DFT results

r2SCAN run on (100)-oriented AgCuTeO surface (No. 129), 5.6 Å thick layer finished: average nearest-neighbor distance ⟨dNN⟩ = 2.312 Å, distance between the top and bottom atomic planes of the slab = 4.007 Å, shortest interatomic contact = 1.872 Å
r2SCAN+D3(BJ) run on tin gold fluoride (SnAu2F8) (No. 2), ultrathin sheet, 2-layer-thick film finished: average nearest-neighbor distance ⟨dNN⟩ = 1.938 Å, geometric thickness (center to center of the outermost atoms) = 7.482 Å, mean layer spacing = 4.355 Å
r2SCAN run on niobium nickel germanide (NbNiGe) (No. 62), (010) surface plane, 3.7 Å thick layer finished: average nearest-neighbor distance ⟨dNN⟩ = 2.429 Å, distance between the top and bottom atomic planes of the slab = 2.441 Å, shortest interatomic contact = 2.413 Å
r2SCAN run on BaMgIn3 intermetallic (No. 119), (100) surface plane, 7.2 Å thick layer finished: average nearest-neighbor distance ⟨dNN⟩ = 3.084 Å, distance between the top and bottom atomic planes of the slab = 5.182 Å, shortest interatomic contact = 2.909 Å
r2SCAN run on MgPtAgGa intermetallic (No. 216), (110) surface plane, 8.9 Å thick layer finished: average nearest-neighbor distance ⟨dNN⟩ = 2.655 Å, distance between the top and bottom atomic planes of the slab = 7.857 Å, shortest interatomic contact = 2.509 Å
PBEsol run on UAuSn intermetallic (No. 194), (11-20) surface plane, 5.0 Å thick layer finished: average nearest-neighbor distance ⟨dNN⟩ = 2.889 Å, distance between the top and bottom atomic planes of the slab = 2.917 Å, shortest interatomic contact = 2.882 Å
PBEsol run on Ag2In intermetallic, slab model of the (001) surface, approximately 12 Å in thickness, {0001}-oriented in the parent hexagonal frame, gallium in place of the outermost indium finished: average nearest-neighbor distance ⟨dNN⟩ = 2.877 Å, geometric thickness (center to center of the outermost atoms) = 9.558 Å, minimum distance d_min from a substitution site to any atom in the rest of the slab = 2.865 Å
r2SCAN run on MgNb2Ir2 intermetallic (No. 127), (100) surface plane, 15.3 Å thick layer finished: average nearest-neighbor distance ⟨dNN⟩ = 2.699 Å, distance between the top and bottom atomic planes of the slab = 13.87 Å, shortest interatomic contact = 2.598 Å
r2SCAN run on ZrIr2Si (Cmcm), (001) surface, 10.3 Å film finished: average nearest-neighbor distance ⟨dNN⟩ = 2.435 Å, distance between the top and bottom atomic planes of the slab = 9.507 Å, shortest interatomic contact = 2.297 Å
PBEsol run on KBr3 (P-1), (110) surface, 10.9 Å film finished: average nearest-neighbor distance ⟨dNN⟩ = 2.719 Å, distance between the top and bottom atomic planes of the slab = 10.26 Å, shortest interatomic contact = 2.485 Å
r2SCAN run on CoCuSn4 intermetallic (No. 123), (101) surface plane, 7.2 Å thick layer finished: average nearest-neighbor distance ⟨dNN⟩ = 2.656 Å, distance between the top and bottom atomic planes of the slab = 5.507 Å, shortest interatomic contact = 2.607 Å
r2SCAN+D3(BJ) run on scandium aluminum chloride (ScAlCl6) (No. 146), ultrathin sheet, 2-layer-thick film finished: average nearest-neighbor distance ⟨dNN⟩ = 2.347 Å, geometric thickness (center to center of the outermost atoms) = 8.590 Å, mean layer spacing = 5.865 Å
r2SCAN run on La3RhAl3Ge2 (P-62m), (10-10) surface, 12.5 Å film finished: average nearest-neighbor distance ⟨dNN⟩ = 2.790 Å, distance between the top and bottom atomic planes of the slab = 11.36 Å, shortest interatomic contact = 2.674 Å
PBEsol run on gadolinium oxide (GdO2) (No. 12), (010) surface plane, 5.8 Å thick layer finished: average nearest-neighbor distance ⟨dNN⟩ = 1.959 Å, distance between the top and bottom atomic planes of the slab = 3.870 Å, shortest interatomic contact = 1.479 Å
r2SCAN run on (100)-oriented ordered Hf0.5Zr0.5Zn2 surface (No. 71), 4.3 Å thick layer finished: average nearest-neighbor distance ⟨dNN⟩ = 2.786 Å, distance between the top and bottom atomic planes of the slab = 2.680 Å, shortest interatomic contact = 2.780 Å
r2SCAN run on TaCu (P4/nmm), (001) surface, 15.1 Å film finished: average nearest-neighbor distance ⟨dNN⟩ = 2.603 Å, distance between the top and bottom atomic planes of the slab = 12.78 Å, shortest interatomic contact = 2.481 Å